Mo3ReS8 [P-6m2] | DFT-LDA | density of electronic states g(E) within roughly 0.4 eV on either side of the Fermi level 0.268 states/eV per atom
tungsten(IV) telluride, free-standing 2D crystal, uniaxially strained by -1.5% along a shortest lattice vector | HSE06@PBE (remark: doubtful: the step to a band edge, which was taken from another method's bands, may not hold here) | ionisation energy 4.81 eV
MnNi2Cu [Cmmm], -0.5% [100] uniaxial strain | DFT-LDA | magnetic moment 0.00 μB/atom
ordered AlAs0.75Sb0.25 [R3m], P = 2 GPa | r2SCANh | calculated electronic band gap 1.39 eV